Q: What does GGA-PBEsol give for orthorhombic Mg$_{2}$Cd$_{2}$BeSe$_{5}$ [Imm2, orthorhombic]?
A: The formation energy per atom is -0.8 eV/atom.

Task: estimate the LAK result for tetragonal Na$_{2}$TeCl$_{4}$I$_{2}$ [I4/m, tetragonal] (remark: doubtful: it includes the strain energy of another functional's geometry).
Answer: formation energy per atom -1.2 eV/atom

Task: estimate the GGA-PBEsol result for stannite Cu$_{2}$ZnSiTe$_{4}$ [I$\bar{4}$2m, tetragonal].
Answer: formation energy per atom -0.1 eV/atom

Task: estimate the AM05 result for YRh2Sn [I4/mmm].
Answer: formation energy per atom -0.8 eV/atom

Task: estimate the HSE result for tetragonal Zr$_{4}$CN$_{3}$ [I4/mmm, tetragonal].
Answer: formation energy per atom -1.7 eV/atom

Task: estimate the HSE result for tetragonal tantalum digermanide [P4/nmm, tetragonal] (remark: doubtful: it includes the strain energy of another functional's geometry).
Answer: formation energy per atom -0.2 eV/atom

Q: What does GGA-PBEsol give for trigonal Ni$_{2}$AuSn$_{2}$ [P3m1, trigonal]?
A: The formation energy per atom is -0.2 eV/atom.

Task: estimate the WC result for tetragonal GaAl$_{4}$N$_{2}$As$_{3}$ [I$\bar{4}$m2, tetragonal] (remark: doubtful: it includes the strain energy of another functional's geometry).
Answer: formation energy per atom -0.6 eV/atom

Task: estimate the PBEsol+D3(BJ) result for tetragonal SrHg$_{2}$Al$_{2}$ [I4/mmm, tetragonal] (remark: doubtful: it includes the strain energy of another functional's geometry).
Answer: formation energy per atom -0.4 eV/atom

Task: estimate the r2SCAN+rVV10 result for cubic Sc$_{6}$TaVO$_{2}$ [Fm$\bar{3}$m, cubic].
Answer: formation energy per atom -1.2 eV/atom

Q: What does PET-OMat-S (machine-learned potential) give for cubic Pd$_{4}$InGa$_{3}$Sn$_{4}$ [P$\bar{4}$3m, cubic]?
A: The formation energy per atom is -0.4 eV/atom.

Q: What does r2SCAN-L give for tetragonal CaAgCuSi$_{2}$ [I$\bar{4}$m2, tetragonal]?
A: The formation energy per atom is -0.3 eV/atom.

Task: estimate the SCAN result for tetragonal SnTe$_{3}$ [P4/mmm, tetragonal].
Answer: formation energy per atom -0.1 eV/atom

Task: estimate the HSE result for trigonal Cd$_{3}$Mg$_{5}$S$_{6}$Se$_{2}$ [P3m1, trigonal].
Answer: formation energy per atom -1.2 eV/atom

Q: What does r2SCAN+D3(BJ) give for orthorhombic InGa$_{3}$PSb$_{2}$As [Pmm2, orthorhombic]?
A: The formation energy per atom is -0.3 eV/atom.

Q: What does PET-OMat-S (machine-learned potential) give for tetragonal CoRuAg [I4mm, tetragonal]?
A: The formation energy per atom is 0.4 eV/atom.